formula; system; functional; remark; reaction enthalpy at 298 K [eV]
the reaction Ru(acac)2(CO)2(g) + 2 SiH4(g) → Ru(s) + 2 SiH3OC(CH3)(CHC(CH3)(O))(g) + CHCOH(g) + 1/2 O2(g); acac: acetylacetonate; ωB97M(2) with measured sublimation enthalpies; the same calculation in ωB97M-V missed its lab check; 4.13
the reaction Ni(acac)2(g) + 16 O3(g) → Ni(s) + 10 CO2(g) + 7 H2(g) + 16 O2(g); acac: acetylacetonate; ωB97M(2) with measured sublimation enthalpies; the same calculation in ωB97M-V missed its lab check; -61.70
reaction Pt(MeCp)(CH3)3(g) + (CH3)3CNH2(g) → Pt(s) + CH3C(CH2)NH2(g) + 5 C2H4(g); -; ωB97M(2) with measured sublimation enthalpies; the same calculation in ωB97M-V missed its lab check; 2.53
reaction 3 MoH2Cp2(g) + 2 Si2Cl6(g) + 12 H2(g) → Mo3Si(s) + 3 SiCl4(g) + 15 C2H4(g); -; ωB97M(2) with measured sublimation enthalpies and rev-vdW-DF2's formation energy of the solid; the same calculation in ωB97M-V missed its lab check; -1.07
reaction 5 Ti(N(CH3)2)4(g) + 3 SiH3N(CH3)2(g) → Ti5Si3(s) + 23 CH3NCH2(g) + 16 H2(g); -; ωB97M-V with measured sublimation enthalpies and rev-vdW-DF2's formation energy of the solid; this method missed its lab check; 24.29
reaction Al(CH3CH(CH2)CH3)3(g) + Ru(C6H6)(chd)(g) → RuAl(s) + 2 C6H6(g) + 3 CH3C(CH2)CH3(g) + 5/2 H2(g); chd: 1,3-cyclohexadiene; CCSD(T) with measured sublimation enthalpies and rev-vdW-DF2's formation energy of the solid; -; -0.19
the reaction Rh(EtCp)(CO)2(g) + 2 CH3OH(g) → Rh(s) + EtCpH(g) + 1/20 cyclo[C(CHCH3)CHCHCHCH](g) + 2 CO2(g) + 33/20 CH4(g); EtCpH: 1-ethylcyclopentadiene; ωB97M-V with measured sublimation enthalpies; this method missed its lab check; -2.53
reaction TiCpCl3(g) + 7/2 SiH4(g) → TiSi2(s) + 3/2 SiCl2(g) + 5/2 C2H2(g) + 7 H2(g); -; CCSD(T) with measured sublimation enthalpies and rev-vdW-DF2's formation energy of the solid; -; 6.84